reaction Ir(C2H4)2(acac)* → Ir(CH3C(O)CC(CH3)O)(C2H4)2* + H* on Ir(111) precovered with 5.0 C2H5 per nm², 1.61 nm² cell, acac: acetylacetonate; harmonic transition-state theory on optB88-vdW//rev-vdW-DF2 (remark: the same calculation in rev-vdW-DF2 missed its lab check on clean surfaces' barriers; the barrier may be far too high, as the top wasn't joined to the reactant; any barrier to entering the layer is left out; no saddle, as the path falls straight to the products; may be too fast, as any rise to the separated fragments isn't counted); log10 of the reaction probability per collision from the gas (300 °C, if the layer doesn't block it): -23.4